| Formula | Symmetry | Functional | Result |
|---|---|---|---|
| Sc4FeIn3 | P4/mmm | DFT-r2SCAN | average Bader volume of Sc 13.0 Å3; average Bader volume of Fe 23.0 Å3; average Bader volume of In 30.7 Å3 |
| Cs4PbO4 | P21/c | r²SCAN+rVV10 | average Bader volume of Cs 34.9 Å3; average Bader volume of Pb 18.8 Å3; average Bader volume of O 18.6 Å3 |
| K2NaZn2H5C4O14 | P21/c | r²SCAN+rVV10 | average Bader volume of K 18.7 Å3; average Bader volume of Na 8.1 Å3; average Bader volume of Zn 9.7 Å3; average Bader volume of H 1.4 Å3; average Bader volume of C 3.0 Å3; average Bader volume of O 14.7 Å3 |
| Zn2In2Se5 | R3m | r²SCAN+rVV10 | average Bader volume of Zn 14.8 Å3; average Bader volume of In 18.8 Å3; average Bader volume of Se 31.7 Å3 |
| RaPb3O4 | P-62c | DFT-r2SCAN | average Bader volume of Ra 28.6 Å3; average Bader volume of Pb 28.7 Å3; average Bader volume of O 15.1 Å3 |
| Na3LaTi2Nb2O12 | C2 | DFT-r2SCAN | average Bader volume of Na 8.4 Å3; average Bader volume of La 17.0 Å3; average Bader volume of Ti 6.9 Å3; average Bader volume of Nb 8.9 Å3; average Bader volume of O 13.6 Å3 |
| Ti2PdN | P63/mmc | DFT-r2SCAN | average Bader volume of Ti 9.4 Å3; average Bader volume of Pd 20.9 Å3; average Bader volume of N 11.1 Å3 |
| YAg3Ga3 | P21/m | DFT-r2SCAN | average Bader volume of Y 16.3 Å3; average Bader volume of Ag 19.4 Å3; average Bader volume of Ga 18.4 Å3 |
| SrNi2Zn2 | Fddd | DFT-r2SCAN | average Bader volume of Sr 18.8 Å3; average Bader volume of Ni 17.4 Å3; average Bader volume of Zn 18.3 Å3 |
| Nb2NiPd | P4/mmm | DFT-r2SCAN | average Bader volume of Nb 14.3 Å3; average Bader volume of Ni 13.9 Å3; average Bader volume of Pd 17.9 Å3 |
| SrLa3Ga2 | Pmc21 | DFT-r2SCAN | average Bader volume of Sr 23.0 Å3; average Bader volume of La 29.7 Å3; average Bader volume of Ga 40.4 Å3 |
| C9H4S4 | C2/c | r²SCAN+rVV10 | average Bader volume of C 10.6 Å3; average Bader volume of H 6.8 Å3; average Bader volume of S 25.8 Å3 |
| BaY4Ag5 | P4/mmm | DFT-r2SCAN | average Bader volume of Ba 28.7 Å3; average Bader volume of Y 17.3 Å3; average Bader volume of Ag 31.3 Å3 |
| Pd7Bi | Fm-3m | DFT-r2SCAN | average Bader volume of Pd 15.8 Å3; average Bader volume of Bi 17.4 Å3 |
| HgB2F6 | C2/c | r²SCAN+rVV10 | average Bader volume of Hg 42.4 Å3; average Bader volume of B 1.3 Å3; average Bader volume of F 16.7 Å3 |
| Y3Ni2Si2 | Immm | DFT-r2SCAN | average Bader volume of Y 16.4 Å3; average Bader volume of Ni 18.9 Å3; average Bader volume of Si 27.0 Å3 |
| SrSnBi | Cm | r²SCAN+rVV10 | average Bader volume of Sr 21.4 Å3; average Bader volume of Sn 36.9 Å3; average Bader volume of Bi 42.1 Å3 |
| BaP2TeS8 | R-3 | DFT-r2SCAN | average Bader volume of Ba 27.4 Å3; average Bader volume of P 10.4 Å3; average Bader volume of Te 21.0 Å3; average Bader volume of S 26.9 Å3 |
| Ba2AgGe2Si | Fmmm | DFT-r2SCAN | average Bader volume of Ba 28.3 Å3; average Bader volume of Ag 26.4 Å3; average Bader volume of Ge 28.1 Å3; average Bader volume of Si 26.4 Å3 |
| Cs5RbAu6 | Immm | DFT-r2SCAN | average Bader volume of Cs 35.8 Å3; average Bader volume of Rb 27.9 Å3; average Bader volume of Au 42.2 Å3 |
| C14H11N3O4 | P21 | r²SCAN+rVV10 | average Bader volume of C 9.9 Å3; average Bader volume of H 5.4 Å3; average Bader volume of O 17.1 Å3; average Bader volume of N 11.7 Å3 |
| RaV2O6 | C222 | DFT-r2SCAN | average Bader volume of Ra 27.3 Å3; average Bader volume of V 7.8 Å3; average Bader volume of O 17.6 Å3 |
| Yb2IrIn8 | P4/mmm | DFT-r2SCAN | average Bader volume of Yb 17.1 Å3; average Bader volume of Ir 24.7 Å3; average Bader volume of In 24.8 Å3 |
| LaSc2S4 | Cmcm | DFT-r2SCAN | average Bader volume of La 20.6 Å3; average Bader volume of Sc 10.5 Å3; average Bader volume of S 26.8 Å3 |
| Zr6Ru5Zn | Immm | DFT-r2SCAN | average Bader volume of Zr 13.5 Å3; average Bader volume of Ru 22.4 Å3; average Bader volume of Zn 17.1 Å3 |
| Tl2CoBr2F2 | C2/m | r²SCAN+U+rVV10 | average Bader volume of Tl 28.4 Å3; average Bader volume of Co 10.8 Å3; average Bader volume of Br 32.8 Å3; average Bader volume of F 13.7 Å3 |
| V3RhC | C2/m | DFT-r2SCAN | average Bader volume of V 10.2 Å3; average Bader volume of Rh 19.0 Å3; average Bader volume of C 10.8 Å3 |
| Cs3Na3CdBr8 | R-3m | r²SCAN+rVV10 | average Bader volume of Cs 38.1 Å3; average Bader volume of Na 9.9 Å3; average Bader volume of Cd 17.5 Å3; average Bader volume of Br 42.1 Å3 |
| Sc2CSb | R-3m | DFT-r2SCAN | average Bader volume of Sc 10.7 Å3; average Bader volume of C 18.6 Å3; average Bader volume of Sb 32.3 Å3 |
| NiUO4 | Imma | r²SCAN+U | average Bader volume of Ni 9.3 Å3; average Bader volume of U 14.0 Å3; average Bader volume of O 12.4 Å3 |
| TiVO4 | P1 | r²SCAN+U | average Bader volume of Ti 6.9 Å3; average Bader volume of V 7.0 Å3; average Bader volume of O 13.4 Å3 |
| Ce(SO4)2·4H2O | Fddd | r²SCAN+rVV10 | average Bader volume of Ce 15.0 Å3; average Bader volume of H 1.6 Å3; average Bader volume of S 3.5 Å3; average Bader volume of O 15.8 Å3 |